We ran r2SCAN+U+rVV10 on orthorhombic KLiMn2O4 (#31) and found that its lowest energy among non-FM spin configurations, referenced to FM is -64 meV per magnetic atom.

When tetragonal Fe2CoSi (#129) is calculated with r2SCAN, the lowest energy among non-FM spin configurations, referenced to FM is 112 meV per magnetic atom.

When orthorhombic MnSO4 (#63) is calculated with r2SCAN+U, the lowest energy among non-FM spin configurations, referenced to FM is -4.4 meV per magnetic atom.

When triclinic Li4Cr2TcO7 (#1) is calculated with r2SCAN+rVV10, the lowest energy among non-FM spin configurations, referenced to FM is -97.3 meV per magnetic atom.

We ran r2SCAN+rVV10 on VReCl6 (R3) and found that its lowest energy among non-FM spin configurations, referenced to FM is -123 meV per magnetic atom.

When tetragonal Fe3O4 (#141) is calculated with r2SCAN+U, the lowest energy among non-FM spin configurations, referenced to FM is -104 meV per magnetic atom.

We ran r2SCAN on CrFeNi2 (I4/mmm) and found that its lowest energy among non-FM spin configurations, referenced to FM is -226 meV per magnetic atom.

When monoclinic OsN2F3 (#15) is calculated with r2SCAN, the lowest energy among non-FM spin configurations, referenced to FM is -12 meV per magnetic atom.

When orthorhombic ZnVSiO4 (#63) is calculated with r2SCAN+U, the lowest energy among non-FM spin configurations, referenced to FM is -97 meV per magnetic atom.

We ran r2SCAN on rhombohedral KMnRhS3 (#160) and found that its lowest energy among non-FM spin configurations, referenced to FM is -161 meV per magnetic atom.

When trigonal Fe2SiO6 (#149) is calculated with r2SCAN+U, the lowest energy among non-FM spin configurations, referenced to FM is -33.3 meV per magnetic atom.

We ran r2SCAN+U on cubic Ba2MnPoO6 (#225) and found that its lowest energy among non-FM spin configurations, referenced to FM is -30 meV per magnetic atom.

When orthorhombic U9B2N9 (#65) is calculated with r2SCAN, the lowest energy among non-FM spin configurations, referenced to FM is -20 meV per magnetic atom.

We ran r2SCAN on orthorhombic SrFe2N3 (#36) and found that its lowest energy among non-FM spin configurations, referenced to FM is -356 meV per magnetic atom.

When tetragonal MnCo4P (#129) is calculated with r2SCAN, the lowest energy among non-FM spin configurations, referenced to FM is 89.9 meV per magnetic atom.

We ran r2SCAN+rVV10 on Zn4MnN4F (I-4) and found that its lowest energy among non-FM spin configurations, referenced to FM is 2 meV per magnetic atom.

When orthorhombic Tc2MnB3 (#63) is calculated with r2SCAN, the lowest energy among non-FM spin configurations, referenced to FM is -4.8 meV per magnetic atom.

When tetragonal LaScSb (#139) is calculated with r2SCAN+rVV10, the lowest energy among non-FM spin configurations, referenced to FM is 6 meV per magnetic atom.

When triclinic Na5Co7F24 (#2) is calculated with r2SCAN+U, the lowest energy among non-FM spin configurations, referenced to FM is -12 meV per magnetic atom.

When rhombohedral Ba4Co2Sc2O11 (#166) is calculated with r2SCAN+U, the lowest energy among non-FM spin configurations, referenced to FM is -10.2 meV per magnetic atom.

When anti-PbO-type CoS is calculated with r2SCAN (remark: the magnetic order is undecided), the lowest energy among non-FM spin configurations, referenced to FM is -0.4 meV per magnetic atom.

We ran r2SCAN+U on triclinic LiNiFeV2O8 (#1) and found that its lowest energy among non-FM spin configurations, referenced to FM is -7 meV per magnetic atom.

We ran r2SCAN+rVV10 on monoclinic NaFe2VS4 (#8) and found that its lowest energy among non-FM spin configurations, referenced to FM is -61 meV per magnetic atom.

When tetragonal RbV2HSe2 (#123) is calculated with r2SCAN, the lowest energy among non-FM spin configurations, referenced to FM is -368 meV per magnetic atom.

When Co2IrPd2 (Immm) is calculated with r2SCAN, the lowest energy among non-FM spin configurations, referenced to FM is 18 meV per magnetic atom.

We ran r2SCAN on hexagonal TlMnSe2 (#194) and found that its lowest energy among non-FM spin configurations, referenced to FM is 73 meV per magnetic atom.

When monoclinic CuPdF6 (#5) is calculated with r2SCAN, the lowest energy among non-FM spin configurations, referenced to FM is 6 meV per magnetic atom.

When cubic MnCo2P (#225) is calculated with r2SCAN, the lowest energy among non-FM spin configurations, referenced to FM is 225.8 meV per magnetic atom.

We ran PBE on cubic MgVIr2 (#225) and found that its lowest energy among non-FM spin configurations, referenced to FM is 4 meV per magnetic atom.

When monoclinic LiVSi2O6 (#15) is calculated with r2SCAN+U, the lowest energy among non-FM spin configurations, referenced to FM is -15.5 meV per magnetic atom.

When spinel Co2TiO4 (Fd-3m) is calculated with r2SCAN+U, the lowest energy among non-FM spin configurations, referenced to FM is 2 meV per magnetic atom.

When tetragonal Mn2CoH5Se (#107) is calculated with r2SCAN+rVV10, the lowest energy among non-FM spin configurations, referenced to FM is -165 meV per magnetic atom.